DFT results

wurtzite ZnO with Ga on 12.5% of the cation sites and compensating vacancies on 6.25% of the cation sites, stress-free, one quasi-random Zn39Ga6O48 cell, single domain
functional: r²SCAN
remark: the same calculation in r2SCAN+rVV10 missed its lab check
33 component of the piezoelectric strain tensor d: 13.0 pm/V
31 component of the piezoelectric strain tensor d: -5.7 pm/V
15 component of the piezoelectric strain tensor d: -11.7 pm/V
clamped-film piezoelectric coefficient d33,f along c: 7.25 pm/V

Zn and Sn co-doped wurtzite GaN (25% and 25% of cation sites, respectively), fully relaxed, single Ga₂₄Zn₁₂Sn₁₂N₄₈ SQS, single domain
functional: r2SCAN+rVV10
remark: this method missed its lab check; the gap is narrow, which makes responses unsure
33 component of the piezoelectric strain tensor d: 4.6 pm/V
31 component of the piezoelectric strain tensor d: -2.3 pm/V
15 component of the piezoelectric strain tensor d: -4.9 pm/V
clamped-film piezoelectric coefficient d33,f along c: 3.21 pm/V

polar orthorhombic (Pca21) HfO2 with Tb on 6.25% of the cation sites and compensating vacancies on 1.56% of the O sites, stress-free, one quasi-random Hf30Tb2O63 cell, single domain, axis 1 the long one and 3 along the polarization as counted from fluorite
functional: r2SCAN+rVV10
remark: not checked against measurements
33 component of the piezoelectric strain tensor d: -2.3 pm/V
31 component of the piezoelectric strain tensor d: -2.1 pm/V
32 component of the piezoelectric strain tensor d: -2.1 pm/V
15 component of the piezoelectric strain tensor d: -2.3 pm/V
24 component of the piezoelectric strain tensor d: 6.6 pm/V
clamped-film piezoelectric coefficient d33,f along c: -3.63 pm/V

polar orthorhombic (Pca21) ZrO₂ with Sc on 6.25% of the cation sites and H on 3.12% of the anion sites, zero external stress, one Zr₃₀Sc₂O₆₂H₂ SQS supercell, one domain, index 1 for the long axis and 3 for the polar axis, pointing along P relative to fluorite
functional: r2SCAN+rVV10
remark: not checked against measurements
33 component of the piezoelectric strain tensor d: -2.2 pm/V
31 component of the piezoelectric strain tensor d: -2.2 pm/V
32 component of the piezoelectric strain tensor d: -3.2 pm/V
15 component of the piezoelectric strain tensor d: -2.8 pm/V
24 component of the piezoelectric strain tensor d: 7.7 pm/V
clamped-film piezoelectric coefficient d33,f along c: -3.92 pm/V

polar orthorhombic (Pca21) HfO₂ with Ca on 3.12% of the cation sites and W on 3.12% of the cation sites, zero external stress, one Hf₃₀CaWO₆₄ SQS supercell, one domain, index 1 for the long axis and 3 for the polar axis, pointing along P relative to fluorite
functional: r2SCAN+rVV10
remark: not checked against measurements
33 component of the piezoelectric strain tensor d: -2.1 pm/V
31 component of the piezoelectric strain tensor d: -3.7 pm/V
32 component of the piezoelectric strain tensor d: -1.7 pm/V
15 component of the piezoelectric strain tensor d: -2.8 pm/V
24 component of the piezoelectric strain tensor d: 6.8 pm/V
clamped-film piezoelectric coefficient d33,f along c: -3.68 pm/V

polar orthorhombic (Pca21) Hf0.5Zr0.5O2 with Ge on 6.25% of the cation sites and Ce on 6.25% of the cation sites, stress-free, one quasi-random Hf14Zr14Ge2Ce2O64 cell, single domain, axis 1 the long one and 3 along the polarization as counted from fluorite
functional: LDA
remark: not checked against measurements; uncertain, as one strain is very soft
33 component of the piezoelectric strain tensor d: -4.1 pm/V
31 component of the piezoelectric strain tensor d: -1.5 pm/V
32 component of the piezoelectric strain tensor d: -2.7 pm/V
15 component of the piezoelectric strain tensor d: -2.1 pm/V
24 component of the piezoelectric strain tensor d: 13.2 pm/V

polar orthorhombic HfO₂ (space group Pca2_1) with compensating V_O on 1.56% of O sites and Y on 6.25% of cation sites, the dopants filling adjacent cation planes normal to the b axis in turn, no applied stress, Hf₃₀Y₂O₆₃ model cell, single-domain crystal, axis convention: 1 the longest axis, 3 parallel to P on the fluorite-referenced branch
functional: HSE
remark: not checked against measurements
33 component of the piezoelectric strain tensor d: -2.0 pm/V
31 component of the piezoelectric strain tensor d: -3.9 pm/V
32 component of the piezoelectric strain tensor d: -1.8 pm/V
15 component of the piezoelectric strain tensor d: -4.0 pm/V
24 component of the piezoelectric strain tensor d: 5.3 pm/V
clamped-film piezoelectric coefficient d33,f along c: -3.56 pm/V

wurtzite ZnS with Ca on 33.3% of the cation sites, stress-free, one quasi-random Zn32Ca16S48 cell, single domain
functional: GGA-PBEsol
remark: not checked against measurements; uncertain, as one strain is very soft
33 component of the piezoelectric strain tensor d: 24.6 pm/V
31 component of the piezoelectric strain tensor d: -9.4 pm/V
15 component of the piezoelectric strain tensor d: -22.3 pm/V